Task: estimate the DFT-PBEsol result for CuInSiS4 (I-4, No. 82).
Answer: ΔEf -0.6 eV atom⁻¹

Task: estimate the LAK result for ordered Zr0.5Ti3.5CN (Imm2, No. 44) (remark: doubtful: it includes the strain energy of another functional's geometry).
Answer: ΔEf -1.0 eV atom⁻¹

Task: estimate the hybrid DFT (HSE06) result for Sn2CSi5 (P-42m).
Answer: ΔEf 0.4 eV atom⁻¹

Q: What does hybrid DFT (HSE06) give for In4Bi3P (P-43m, No. 215) (remark: doubtful: it includes the strain energy of another functional's geometry)?
A: The ΔEf is -0.1 eV atom⁻¹.

Task: estimate the DFT-PBEsol result for ordered NaSn0.5Ge0.5Te2 (Fmm2, No. 42).
Answer: ΔEf -0.3 eV atom⁻¹

Q: What does hybrid DFT (HSE06) give for HfNiP (P63/mmc)?
A: The ΔEf is -1.2 eV atom⁻¹.

Q: What does r²SCAN+SOC give for RbCsAg3AuSb2 (Cm, No. 8)?
A: The ΔEf is -0.2 eV atom⁻¹.

Q: What does DFT (r2SCAN) give for K2Cd2SSe2 (C2/m, No. 12)?
A: The ΔEf is -1.1 eV atom⁻¹.

Q: What does PET-OMat-S (machine-learned potential) give for Mn2Co3In (Cmmm, No. 65)?
A: The ΔEf is 0.1 eV atom⁻¹.

Task: estimate the LAK result for BaPdSnSi2 (I4mm, No. 107).
Answer: ΔEf -0.3 eV atom⁻¹

Task: estimate the hybrid DFT (HSE06) result for Sc4SbTe4 (C2/m, No. 12).
Answer: ΔEf -1.4 eV atom⁻¹

Q: What does DFT-PBEsol give for Y2CoGe (Amm2)?
A: The ΔEf is -0.6 eV atom⁻¹.

Task: estimate the r²SCAN+D3(BJ)-ATM result for CsInRuH6 (P312, No. 149).
Answer: ΔEf -0.2 eV atom⁻¹

Task: estimate the DFT (r2SCAN) result for Ag2CuSn (Imm2, No. 44).
Answer: ΔEf 0.1 eV atom⁻¹

Task: estimate the DFT (r2SCAN) result for sodium bismuth sulfide (R-3m, No. 166).
Answer: ΔEf -0.6 eV atom⁻¹

Q: What does revTPSS give for MgY2 (P4/mmm) (remark: doubtful: it includes the strain energy of another functional's geometry)?
A: The ΔEf is -0.1 eV atom⁻¹.